{"formula": "Ca2AgOsO6", "sg": "R3", "xc": "r2SCAN", "V/N [Å3/atom]": 13.4}
{"formula": "AgNO3", "sg": "R-3c", "xc": "r2SCAN", "4d-projected electron count per Ag site in the occupied bands": 9.9, "silver 4d band centre (filled states only, valence band top at zero) [eV]": -1.47, "2p-projected electron count per N site in the occupied bands": 1.8, "nitrogen 2p band centre (filled states only, valence band top at zero) [eV]": -8.91, "2p-projected electron count per O site in the occupied bands": 4.5, "oxygen 2p band centre (filled states only, valence band top at zero) [eV]": -4.50}